Simulation summary

* Rb5Cd2Tl11 in Amm2, structure optimized with r2SCAN, axes chosen so that b > c > a: r2SCAN + Boltzmann transport with a constant relaxation time (remark: this method missed its lab check on Hall coefficients for a constant mean free path; may not be converged; so anisotropic that a polycrystal's value can lie far from the mean; numerically unsure, as it hardly conducts in one direction) ordinary RH at 295 K (H ∥ a, low-field limit, negative if electron-like) 97.5 ×10⁻¹⁰ m³/C, ordinary RH (B ∥ b, B → 0, 295 K) 37.9 ×10⁻¹⁰ m³/C, low-field ordinary Hall coeff. (295 K, B ∥ c, n-type negative) 47.4 ×10⁻¹⁰ m³/C, ordinary ⟨RH⟩ (295 K, B → 0, orientation average) 60.9 ×10⁻¹⁰ m³/C
* freestanding (010)-oriented monoclinic HfO2 (P21/c) thin film with a thickness of 6 cation layers, -1.5% in-plane biaxial strain, unpassivated: one-shot HSE06 on r2SCAN+rVV10 orbitals and geometries (remark: not checked against measurements; the k-mesh can miss a band edge) IP (average of both sides) 9.22 eV, electron affinity referenced to the mean vacuum level of the two surfaces 3.58 eV, calculated energy gap (counting any surface states) 5.65 eV